| crystal | space group | case | method | remark | result |
|---|---|---|---|---|---|
| Ga4TeSe2S | P3m1 | - | PET-OMat-S+D3(BJ) (machine-learned potential) | - | min. optical phonon freq. at Γ (imag. as negative) 18.23 1/cm |
| Ti2Pt2SiGe | P-4m2 | -3.6% uniaxial deformation along [100] | DFT-PBEsol | - | min. optical phonon freq. at Γ (imag. as negative) 111.7 1/cm |
| Al2B2N2AsP | P-6m2 | +3.6% shear strain between [11-20] and [0001] | MACE-MPA-0+D3(BJ) (machine-learned potential) | doubtful: it relaxed to a cell whose proportions differ from the given one's by over 8% | min. optical phonon freq. at Γ (imag. as negative) -108.0 1/cm |
| BaSrZr2O6 | Pmm2 | - | rigid-ion Morse (force field) | doubtful | min. optical phonon freq. at Γ (imag. as negative) 75.79 1/cm |
| AgInCl4 | C2/m | - | PET-OMAD-S+D3(BJ) (machine-learned potential) | - | min. optical phonon freq. at Γ (imag. as negative) 36.80 1/cm |
| L12 AuCu3 | - | uniaxial ε_[001] = +3%, ε_⊥ = 0 | DFT-PBEsol | - | min. optical phonon freq. at Γ (imag. as negative) 110.6 1/cm |
| WO3 | P4/nmm | -4.5% biaxial strain in the (110) plane | MACE-MPA-0 (machine-learned potential) | doubtful | min. optical phonon freq. at Γ (imag. as negative) -221.0 1/cm |
| Mg3ZnO4 | Pm-3m | - | DFT-PBE | - | min. optical phonon freq. at Γ (imag. as negative) 178.7 1/cm |
| YLuO3 | P3m1 | - | DFT-PBE | - | min. optical phonon freq. at Γ (imag. as negative) 116.6 1/cm; average ε_∞ 4.361; directionally averaged long-wavelength refractive index 2.088; refractive index difference n_e − n_o -0.043 |
| GaAlP2 | P3m1 | -2% uniaxial strain along [11-20] | DFT-PBEsol | - | min. optical phonon freq. at Γ (imag. as negative) 85.20 1/cm; average ε_∞ 9.431; directionally averaged long-wavelength refractive index 3.071 |
| WSiC2 | P3m1 | - | PET-MAD-S 1.6 (machine-learned potential) | - | min. optical phonon freq. at Γ (imag. as negative) 57.02 1/cm |
| Sc3TiN4 | Pm-3m | - | DFT-PBEsol | - | min. optical phonon freq. at Γ (imag. as negative) 236.7 1/cm |
| SrBiO2I | Cmcm | uniaxial ε_[100] = -1.5%, ε_⊥ = 0 | PET-OMAD-S (machine-learned potential) | - | min. optical phonon freq. at Γ (imag. as negative) 45.80 1/cm |
| fluorite-type PtGa2 | Fm-3m | - | DFT-PBE | - | min. optical phonon freq. at Γ (imag. as negative) 153.5 1/cm |
| TaWMo2Se8 | Pmm2 | - | GFN1-xTB (tight binding) | - | min. optical phonon freq. at Γ (imag. as negative) 17.95 1/cm |
| BaSr2O3 | P-3m1 | - | DFT-PBEsol | - | min. optical phonon freq. at Γ (imag. as negative) 65.43 1/cm; average ε_∞ 4.059; directionally averaged long-wavelength refractive index 2.015; refractive index difference n_e − n_o -0.003 |